DFT results

Task: estimate the hybrid DFT (HSE06) result for tetragonal NbTiSi (I4/mmm, tetragonal).
Answer: calculated band gap 0.0 eV

Task: estimate the hybrid DFT (HSE06) result for tetragonal CaSc₂Rh₃ (P4/mmm, tetragonal) (constrained to the CaSc₂Pt₃ lattice).
Answer: calculated band gap 0.0 eV

Q: What does WC give for hexagonal Mo₄InC₂As (P-6m2, hexagonal)?
A: The calculated band gap is 0.0 eV.

Q: What does hybrid DFT (HSE06) give for cubic MgLa₂Al (Fm-3m, cubic) (constrained to the MgY₂Al lattice)?
A: The calculated band gap is 0.0 eV.

Task: estimate the DFT (r2SCAN) result for trigonal Mn₂CoPt₉ (P-3m1, trigonal) (remark: not the ground state).
Answer: calculated band gap 0.0 eV

Task: estimate the DFT (LDA) result for monoclinic molybdenum tetraphosphide (C2/m, monoclinic).
Answer: calculated band gap 0.0 eV

Q: What does hybrid DFT (HSE06) give for monoclinic InAlO₃ (P2₁/m, monoclinic)?
A: The calculated band gap is 4.2 eV.

Q: What does DFT-PBEsol give for tetragonal MgPb₂S₂Se (I4/mmm, tetragonal) (pressure: 4 GPa)?
A: The calculated band gap is 0.8 eV.

Q: What does hybrid DFT (HSE06) give for monoclinic BeMg₃SeTe₃ (Cm, monoclinic)?
A: The calculated band gap is 2.9 eV.

Q: What does hybrid DFT (HSE06) give for tetragonal Ni₂Cu₂Al (I4/mmm, tetragonal) (biaxially strained by -1% in the (001) plane) (remark: doubtful: it relaxed to a cell whose proportions differ from the given one's by over 8%)?
A: The calculated band gap is 0.0 eV.

Q: What does PBE0 give for MgAg2SnTe4 (I-4) (+1.2% uniaxial strain along [100])?
A: The calculated band gap is 1.7 eV.

Task: estimate the DFT-PBEsol result for tetragonal Mg₂Zn₃Te₅ (I-4m2, tetragonal) (+0.75% strain applied along the [110] axis).
Answer: calculated band gap 1.5 eV